DFT results

SrCo2ZrO6 (strontium cobalt zirconium oxide) in P4/mmm by DFT (PBEsol) => ΔEf -2.01 eV/atom
LaNi2Ge2 (lanthanum nickel germanide) in I4/mmm by DFT (r2SCAN) => ΔEf -0.72 eV/atom
NaBr (sodium bromide) in P6_3/mmc, initialized in the P-62m phase by DFT (PBE) => ΔEf -1.60 eV/atom [experiment: NaBr (cubic, Fm-3m): formation enthalpy = -361 kJ/mol (298 K)]
TaNbN2 in P4/mmm by SevenNet-l3i5 (machine-learned potential) => ΔEf -0.89 eV/atom